First-principles data

SrZn2Sb2 (P-3m1) by r²SCAN → bulk modulus 48 GPa
Bi4CdO8 (P-1) by DD-r2SCANH with spin-orbit coupling → calculated band gap 2.3 eV
Li6Nb2O7 (C2/c) by HSE → formation energy -2.3 eV/atom
Ca2Pd2Bi (Immm), neutral Ca vacancy, Ca-rich by r²SCAN → formation energy 2.8 eV
ErFe5Al7 (Imm2), (001) surface by r²SCAN → surface energy 1.8 J/m2
Rb2MgI4 (I4/mmm) by HSE → calculated band gap 3.5 eV
BeSnP2 (I-42d) by r²SCAN → volume 20 Å³/atom
defect chalcopyrite cadmium thioaluminate (I-4), V_Al⁰ defect by r²SCAN → change of the net moment by a vacancy 1 μB
Pt6ZnSb (Fm-3m), (111) surface by r²SCAN → surface energy 1.4 J/m2
C5N4 (R3c) by r2SCAN+rVV10 → shear modulus 9 GPa, Young's modulus 22 GPa
Zr2Se (Pnnm), (110) slab by r²SCAN → surface energy 1.4 J/m2
YScSe2 (R-3m) by r2SCAN+rVV10 → bulk modulus 89 GPa
TiNb5C6 (C2/m) by GGA-PBEsol → formation energy -0.7 eV/atom
Cu2InO4 (I4_1/a) by r2SCAN+rVV10 → volume 10 Å³/atom
BaCu4S4 (I4/m), (130) slab by r²SCAN → work function 5.0 eV
GdNiGa2 (Cmcm), (112) slab by r²SCAN → surface energy 1.3 J/m2
Na5Au4Zn4 (I4/m) by r²SCAN → net magnetic moment 0.0 μB/atom
perovskite potassium zinc fluoride by r²SCAN → net magnetic moment 0.0 μB/atom
LaMgSi (Pnma) by r²SCAN → density 4.33 g/cm³, energy above competing phases 34 meV/atom, cohesive energy 4.01 eV/atom, states at Fermi level 0.48 per eV per atom
Nb3Ir (Pm-3n), (100) slab by r²SCAN (remark: on the Nb2Ir side of (100), next to Nb) → barrier to splitting adsorbed CH4 in r2SCAN 0.34 eV, barrier to splitting gaseous CH4 in r2SCAN 0.104 eV, energy of CH4's fragments side by side in r2SCAN -0.87 eV, transition-state energy for splitting CH4 in r2SCAN 0.10 eV
Ba2MgB6O12 (R-3), (0001) surface by r²SCAN → surface energy 0.6 J/m2
BaPbSi2O6 (P21) by r2SCAN+rVV10 → bulk modulus 43 GPa
CdBe2Te3 (Fdd2) by r2SCAN+rVV10 → formation energy -0.4 eV/atom
FeGa35N36 (P3m1) by r²SCAN → net magnetic moment 0.0 μB/atom